Computed values

Cs3KAu2AsP in Pm, +2% biaxial strain in the (001) plane, other dimensions held by DFT-LDA -> theoretical band-gap energy 0.73 eV
trigonal MgBeZn₂Se₄ in P3m1 by r2SCAN meta-GGA -> theoretical band-gap energy 2.50 eV
tetragonal Ra₂SrHf₂O₇ in I4/mmm, lattice parameters set to Ba₂SrHf₂O₇ values by HISS+SOC -> theoretical band-gap energy 5.68 eV
tetragonal BSi₂As in I4̄2d, lattice parameters set to BSi₂P values by HSE06 hybrid DFT -> theoretical band-gap energy 0.53 eV